Calculated properties

Crystal  System  Functional  Remark  Result
InGaZnO4:W (R3m, 11.1% substitution on the In site, [W] = 1.4×10²¹ cm⁻³)  crystal with Ga and Zn in separate layers, periodic array of neutral dopants, at the undoped r2SCAN lattice, site symmetry m, no spin-orbit coupling  DFT (r2SCAN)  not checked against measurements; its carriers are neither clearly free nor bound  lowest majority-spin CBM sublevel shift (doped minus undoped) -0.011 eV; majority-spin spectral weight of the lowest CBM sublevel 90 %; dopant-induced energy shift of the second-lowest level arising from conduction-band-edge splitting in the majority-spin channel 0.527 eV; spectral weight of the second-lowest level into which the conduction band edge splits (majority spin) 9 %
Ge (Fd-3m) with As on 3.12% of the Ge sites (1.4×10²¹ cm⁻³)  periodic array of neutral dopants, at the undoped r2SCAN lattice, no spin-orbit coupling, conduction band edge taken at L  LAK on r2SCAN geometries  not checked against measurements  energy shift on doping of the lowest component of the split conduction band minimum -0.416 eV; spectral weight carried by the lowest level arising from the conduction-band-edge splitting 23 %; dopant-induced shift of the second-lowest CBM sublevel -0.068 eV; Bloch spectral weight of the next-to-lowest level of the split CB edge 74 %
4H-SiC (P63mc) with Bi on 2.78% of the Si sites (1.3×10²¹ cm⁻³)  periodic array of neutral dopants, site beside 4 C (quasi-cubic), at the undoped r2SCAN lattice, site symmetry 3m, no spin-orbit coupling  TASK on r2SCAN geometries  not checked against measurements; another form is close in energy, and other methods may prefer it; its carriers are neither clearly free nor bound  energy shift on doping of the lowest component of the split conduction band minimum -0.344 eV; spectral weight carried by the lowest level arising from the conduction-band-edge splitting 44 %; dopant-induced shift of the second-lowest CBM sublevel 0.031 eV; Bloch spectral weight of the next-to-lowest level of the split CB edge 47 %
F-43m InP host with silicon incorporated at 3.12% of the indium lattice positions (6.1×10²⁰ cm⁻³)  periodic array of neutral dopants, at the undoped r2SCAN+rVV10 lattice, no spin-orbit coupling  LAK on r2SCAN geometries  not checked against measurements  energy shift on doping of the lowest component of the split conduction band minimum -0.152 eV; spectral weight carried by the lowest level arising from the conduction-band-edge splitting 87 %; dopant-induced shift of the second-lowest CBM sublevel 0.441 eV; Bloch spectral weight of the next-to-lowest level of the split CB edge 11 %
Sb-doped 4H-SiC (P6₃mc, 1.3×10²¹ cm⁻³, 2.78% of C sites substituted)  periodic array of neutral dopants, site beside 4 Si (hexagonal), at the undoped r2SCAN lattice, site symmetry 3m, no spin-orbit coupling  DFT (r2SCAN)  not checked against measurements; another form is close in energy, and other methods may prefer it  energy shift on doping of the lowest component of the split conduction band minimum -0.225 eV; spectral weight carried by the lowest level arising from the conduction-band-edge splitting 75 %; dopant-induced shift of the second-lowest CBM sublevel 0.009 eV; Bloch spectral weight of the next-to-lowest level of the split CB edge 17 %
substitutionally doped 2H-MoTe2 (P63/mmc, P on Te, site fraction 6.25%, N_P = 1.6×10²¹ cm⁻³)  bulk layered crystal, periodic array of neutral dopants, at the undoped r2SCAN+rVV10 lattice, no spin-orbit coupling  LAK on r2SCAN+rVV10 geometries  not checked against measurements; its carriers are neither clearly free nor bound  energy shift on doping of the lowest component of the split conduction band minimum 0.050 eV; spectral weight carried by the lowest level arising from the conduction-band-edge splitting 62 %; dopant-induced shift of the second-lowest CBM sublevel 0.162 eV; Bloch spectral weight of the next-to-lowest level of the split CB edge 25 %
Ge (Fd-3m) with Al on 0.781% of the Ge sites (3.4×10²⁰ cm⁻³)  periodic array of neutral dopants, at the undoped r2SCAN lattice, no spin-orbit coupling, conduction band edge taken at L  DFT (r2SCAN)  not checked against measurements  energy shift on doping of the lowest component of the split conduction band minimum 0.017 eV; spectral weight carried by the lowest level arising from the conduction-band-edge splitting 75 %; dopant-induced shift of the second-lowest CBM sublevel 0.089 eV; Bloch spectral weight of the next-to-lowest level of the split CB edge 19 %
GaAs (F-43m) at 6.25% N occupancy of the As site (1.4×10²¹ N atoms per cm³)  periodic array of neutral dopants, at the undoped r2SCAN lattice, no spin-orbit coupling  DFT (r2SCAN)  not checked against measurements  energy shift on doping of the lowest component of the split conduction band minimum -0.742 eV; spectral weight carried by the lowest level arising from the conduction-band-edge splitting 73 %; dopant-induced shift of the second-lowest CBM sublevel 1.000 eV; Bloch spectral weight of the next-to-lowest level of the split CB edge 11 %; doping-induced shift of the third-lowest sublevel of the split conduction band edge 1.532 eV; spectral weight of the third-lowest level into which the conduction band edge splits 12 %
Ge:Si (Fd-3m, [Si] = 6.8×10²⁰ cm⁻³, 1.56% of Ge sites)  periodic array of neutral dopants, at the undoped r2SCAN lattice, no spin-orbit coupling, conduction band edge taken at L  TASK on r2SCAN geometries  not checked against measurements  energy shift on doping of the lowest component of the split conduction band minimum -0.015 eV; spectral weight carried by the lowest level arising from the conduction-band-edge splitting 75 %; dopant-induced shift of the second-lowest CBM sublevel 0.067 eV; Bloch spectral weight of the next-to-lowest level of the split CB edge 23 %
Te-doped 4H-SiC (P6₃mc, 1.0×10²¹ cm⁻³, 2.08% of Si sites substituted)  periodic array of neutral dopants, site beside 4 C (hexagonal), at the undoped r2SCAN lattice, site symmetry 3m, no spin-orbit coupling  LAK on r2SCAN geometries  not checked against measurements; another form is close in energy, and other methods may prefer it; the conduction band edge is ill-defined  energy shift on doping of the lowest component of the split conduction band minimum -1.284 eV; spectral weight carried by the lowest level arising from the conduction-band-edge splitting 10 %; dopant-induced shift of the second-lowest CBM sublevel -0.061 eV; Bloch spectral weight of the next-to-lowest level of the split CB edge 64 %; doping-induced shift of the third-lowest sublevel of the split conduction band edge 0.039 eV; spectral weight of the third-lowest level into which the conduction band edge splits 18 %
GaN (P63mc) at a doping level of 2.7×10²¹ cm⁻³ (6.25% substitution of N by Se)  periodic array of neutral dopants, at the undoped r2SCAN lattice, no spin-orbit coupling  LAK on r2SCAN geometries  not checked against measurements; its carriers are neither clearly free nor bound; the conduction band edge is ill-defined  energy shift on doping of the lowest component of the split conduction band minimum -0.539 eV; spectral weight carried by the lowest level arising from the conduction-band-edge splitting 62 %; dopant-induced shift of the second-lowest CBM sublevel 0.993 eV; Bloch spectral weight of the next-to-lowest level of the split CB edge 29 %
InGaZnO4:Ce (R3m, 25% substitution on the Ga site, [Ce] = 3.1×10²¹ cm⁻³)  crystal with Ga and Zn in separate layers, periodic array of neutral dopants, at the undoped r2SCAN lattice, no spin-orbit coupling  DFT (r2SCAN)  not checked against measurements; its carriers are neither clearly free nor bound; the conduction band edge is ill-defined  lowest majority-spin CBM sublevel shift (doped minus undoped) -0.016 eV; majority-spin spectral weight of the lowest CBM sublevel 64 %; dopant-induced energy shift of the second-lowest level arising from conduction-band-edge splitting in the majority-spin channel 1.212 eV; spectral weight of the second-lowest level into which the conduction band edge splits (majority spin) 20 %